DFT results

DFT-HSE06 gives silver substituting for zirconium in baddeleyite (ZrO2) (charge 0, spin 1/2, about C1 symmetry, nucleus: O with 3 Zr at 2.08 to 2.18 Å, 2.7 Å from the atom with the most spin) (remark: a lower, rearranged state exists) an oxygen-17 hyperfine interaction tensor eigenvalue closest to zero of -0.03 MHz, a ¹⁷O principal hyperfine coupling constant (middle by magnitude) of 0.28 MHz, a principal component of A(¹⁷O) with the largest absolute value of -12.6 MHz and a core contribution to the ¹⁷O Fermi contact term of 3.38 MHz.
DFT-HSE06 gives the complex formed by sulfur substituting for oxygen and sulfur substituting for oxygen in monoclinic HfO2 (charge +1, spin 1/2, on the O site with 3 Hf at a mean 2.08 Å and the O site with 3 Hf at a mean 2.08 Å, about C1 symmetry, nucleus: O with 4 Hf at 2.08 to 2.27 Å, 6.97 Å from the atom with the most spin) (remark: this charge is never the stable one) an oxygen-17 hyperfine interaction tensor eigenvalue closest to zero of -4.64 MHz, a ¹⁷O principal hyperfine coupling constant (middle by magnitude) of -4.69 MHz, a principal component of A(¹⁷O) with the largest absolute value of -9.24 MHz and a core contribution to the ¹⁷O Fermi contact term of 1.14 MHz.